Simulation summary

purple plague (AuAl<sub>2</sub>) was studied in r²SCAN, where its density of states N(E) averaged over approximately E<sub>F</sub> ± 0.2 eV equals 0.293 states/eV per atom, its avg. Fermi velocity v<sub>F</sub> equals 11.23 10⁵ m/s, its orientationally averaged unscreened plasma frequency equals 7.731 eV and its ρ × λ (directional average) equals 10.17 10⁻¹⁶ Ω m².